First-principles data

DFT-r2SCAN gives Ag2SnSe2 (No. 166) an EFG Vzz (Ag) of 5.26 ×10²¹ V/m², an Ag quadrupolar asymmetry parameter ηQ of 0.00, an EFG Vzz (Sn) of 2.55 ×10²¹ V/m², a Sn quadrupolar asymmetry parameter ηQ of 0.00, an EFG Vzz (Se) of -0.49 ×10²¹ V/m² and a Se quadrupolar asymmetry parameter ηQ of 0.00.
DFT-r2SCAN gives ScMg5In6 (No. 71) an EFG Vzz (Sc) of -0.46 ×10²¹ V/m², a Sc quadrupolar asymmetry parameter ηQ of 0.33, a magnitude of the Sc quadrupole coupling constant of 2.47 MHz and a Sc NQR frequency ν_NQR (highest line) of 0.523 MHz.
DFT-r2SCAN gives Sr2Ca6IrAu (Fm-3m) an EFG Vzz (Au) of 0.00 ×10²¹ V/m².
DFT-r2SCAN predicts that Tb3CuAl3Ge2 (No. 189) has an EFG Vzz (Cu) of -1.46 ×10²¹ V/m², a Cu quadrupolar asymmetry parameter ηQ of 0.00, a magnitude of the Cu quadrupole coupling constant of 7.75 MHz, a Cu NQR frequency ν_NQR (highest line) of 3.87 MHz, an EFG Vzz (Al) of 1.01 ×10²¹ V/m² and an Al quadrupolar asymmetry parameter ηQ of 0.79.
r2SCAN+rVV10 predicts that Ag2SnCl4 (I41/amd) has an EFG Vzz (Ag) of -4.47 ×10²¹ V/m², an Ag quadrupolar asymmetry parameter ηQ of 0.99, an EFG Vzz (Sn) of 9.33 ×10²¹ V/m², a Sn quadrupolar asymmetry parameter ηQ of 0.00, an EFG Vzz (Cl) of 2.92 ×10²¹ V/m² and a Cl quadrupolar asymmetry parameter ηQ of 0.94.
r2SCAN+rVV10 predicts that CaCeAg2Cl8 (No. 10) has an EFG Vzz (Ag) of 4.33 ×10²¹ V/m², an Ag quadrupolar asymmetry parameter ηQ of 0.12, an EFG Vzz (Ca) of -3.09 ×10²¹ V/m², a Ca quadrupolar asymmetry parameter ηQ of 0.43, a magnitude of the Ca quadrupole coupling constant of 3.05 MHz and a Ca NQR frequency ν_NQR (highest line) of 0.640 MHz.
r2SCAN+U predicts that FeTiO3 (No. 63) has an EFG Vzz (Fe) of 16.2 ×10²¹ V/m², a Fe quadrupolar asymmetry parameter ηQ of 0.15, an EFG Vzz (Ti) of -0.96 ×10²¹ V/m², a Ti quadrupolar asymmetry parameter ηQ of 0.85, a magnitude of the Ti quadrupole coupling constant of 5.75 MHz and a Ti NQR frequency ν_NQR (highest line) of 1.14 MHz.
r2SCAN+U+rVV10 gives Fe(OH)Br (C2/m) an EFG Vzz (Fe) of 16.8 ×10²¹ V/m², a Fe quadrupolar asymmetry parameter ηQ of 0.23, an EFG Vzz (O) of 10.5 ×10²¹ V/m², an O quadrupolar asymmetry parameter ηQ of 0.30, a magnitude of the O quadrupole coupling constant of 6.49 MHz and an O NQR frequency ν_NQR (highest line) of 1.91 MHz.
r2SCAN+rVV10 gives C18H10Cl2N2O4 (P21/c) an EFG Vzz (N) of -8.15 ×10²¹ V/m², a N quadrupolar asymmetry parameter ηQ of 0.30, a magnitude of the N quadrupole coupling constant of 4.03 MHz, a N NQR frequency ν_NQR (highest line) of 3.32 MHz, an EFG Vzz (Cl) of 36.9 ×10²¹ V/m² and a Cl quadrupolar asymmetry parameter ηQ of 0.15.
DFT-r2SCAN gives Au6GaBi (No. 123) an EFG Vzz (Ga) of -5.87 ×10²¹ V/m², a Ga quadrupolar asymmetry parameter ηQ of 0.00, a magnitude of the Ga quadrupole coupling constant of 24.3 MHz, a Ga NQR frequency ν_NQR (highest line) of 12.1 MHz, an EFG Vzz (Bi) of -20.8 ×10²¹ V/m² and a Bi quadrupolar asymmetry parameter ηQ of 0.00.
DFT-r2SCAN predicts that PtAgAu (C2/m) has an EFG Vzz (Ag) of 2.80 ×10²¹ V/m² and an Ag quadrupolar asymmetry parameter ηQ of 0.33.
DFT-r2SCAN gives Tl2BaMo2O8 (No. 166) an EFG Vzz (Tl) of -7.83 ×10²¹ V/m², a Tl quadrupolar asymmetry parameter ηQ of 0.00, an EFG Vzz (Ba) of -20.3 ×10²¹ V/m², a Ba quadrupolar asymmetry parameter ηQ of 0.00, a magnitude of the Ba quadrupole coupling constant of 116 MHz and a Ba NQR frequency ν_NQR (highest line) of 58.1 MHz.
r2SCAN+rVV10 predicts that CsTlSnCl4 (I4mm) has an EFG Vzz (Sn) of -3.91 ×10²¹ V/m² and a Sn quadrupolar asymmetry parameter ηQ of 0.00.
r2SCAN+rVV10 gives BaGaAs (C2/m) an EFG Vzz (Ba) of 3.25 ×10²¹ V/m², a Ba quadrupolar asymmetry parameter ηQ of 0.54, a magnitude of the Ba quadrupole coupling constant of 18.5 MHz, a Ba NQR frequency ν_NQR (highest line) of 9.70 MHz, an EFG Vzz (Ga) of -4.54 ×10²¹ V/m² and a Ga quadrupolar asymmetry parameter ηQ of 0.75.
DFT-r2SCAN predicts that Sr2Pt4Ga3Sn (P-4m2) has an EFG Vzz (Sr) of 1.84 ×10²¹ V/m², a Sr quadrupolar asymmetry parameter ηQ of 0.13, a magnitude of the Sr quadrupole coupling constant of 13.6 MHz, a Sr NQR frequency ν_NQR (highest line) of 2.26 MHz, an EFG Vzz (Sn) of -8.34 ×10²¹ V/m² and a Sn quadrupolar asymmetry parameter ηQ of 0.00.
r2SCAN+rVV10 predicts that BiSn2Cl7 (No. 15) has an EFG Vzz (Bi) of 18.0 ×10²¹ V/m², a Bi quadrupolar asymmetry parameter ηQ of 0.82, a magnitude of the Bi quadrupole coupling constant of 184 MHz, a Bi NQR frequency ν_NQR (highest line) of 28.8 MHz, an EFG Vzz (Sn) of -19.7 ×10²¹ V/m² and a Sn quadrupolar asymmetry parameter ηQ of 0.30.
r2SCAN+rVV10 predicts that C28H32B2N8O2S4U (No. 2) has an EFG Vzz (O) of -0.154 ×10²¹ V/m², an O quadrupolar asymmetry parameter ηQ of 0.93, a magnitude of the O quadrupole coupling constant of 0.095 MHz and an O NQR frequency ν_NQR (highest line) of 0.025 MHz.
DFT-r2SCAN predicts that Fe2RhPd (No. 123) has an EFG Vzz (Fe) of -0.76 ×10²¹ V/m², a Fe quadrupolar asymmetry parameter ηQ of 0.00, an EFG Vzz (Rh) of 1.30 ×10²¹ V/m², a Rh quadrupolar asymmetry parameter ηQ of 0.00, an EFG Vzz (Pd) of -0.68 ×10²¹ V/m² and a Pd quadrupolar asymmetry parameter ηQ of 0.00.
DFT-r2SCAN predicts that Pd5Bi (Cmme) has an EFG Vzz (Bi) of -5.09 ×10²¹ V/m², a Bi quadrupolar asymmetry parameter ηQ of 0.54, a magnitude of the Bi quadrupole coupling constant of 52.0 MHz and a Bi NQR frequency ν_NQR (highest line) of 8.45 MHz.
DFT-r2SCAN predicts that Ti3NbPt12 (No. 123) has an EFG Vzz (Nb) of 1.64 ×10²¹ V/m², a Nb quadrupolar asymmetry parameter ηQ of 0.00, a magnitude of the Nb quadrupole coupling constant of 12.7 MHz and a Nb NQR frequency ν_NQR (highest line) of 2.12 MHz.
DFT-r2SCAN predicts that Na2CrV2Se6 (C2/m) has an EFG Vzz (Na) of -0.38 ×10²¹ V/m², a Na quadrupolar asymmetry parameter ηQ of 0.62, a magnitude of the Na quadrupole coupling constant of 0.952 MHz, a Na NQR frequency ν_NQR (highest line) of 0.506 MHz, an EFG Vzz (Cr) of -2.55 ×10²¹ V/m² and a Cr quadrupolar asymmetry parameter ηQ of 0.22.
DFT-r2SCAN predicts that ScTiSbO6 (No. 163) has an EFG Vzz (Sc) of 0.05 ×10²¹ V/m², a Sc quadrupolar asymmetry parameter ηQ of 0.00, a magnitude of the Sc quadrupole coupling constant of 0.266 MHz, a Sc NQR frequency ν_NQR (highest line) of 0.057 MHz, an EFG Vzz (Ti) of 1.99 ×10²¹ V/m² and a Ti quadrupolar asymmetry parameter ηQ of 0.00.
DFT-r2SCAN predicts that CaMgIn (No. 62) has an EFG Vzz (Ca) of 0.90 ×10²¹ V/m², a Ca quadrupolar asymmetry parameter ηQ of 0.56, a magnitude of the Ca quadrupole coupling constant of 0.884 MHz, a Ca NQR frequency ν_NQR (highest line) of 0.183 MHz, an EFG Vzz (Mg) of 0.65 ×10²¹ V/m² and a Mg quadrupolar asymmetry parameter ηQ of 0.50.
r2SCAN+U+rVV10 gives C4H6K2MoO11 (No. 4) an EFG Vzz (Mo) of 10.0 ×10²¹ V/m², a Mo quadrupolar asymmetry parameter ηQ of 0.23, a magnitude of the Mo quadrupole coupling constant of 5.33 MHz and a Mo NQR frequency ν_NQR (highest line) of 1.58 MHz.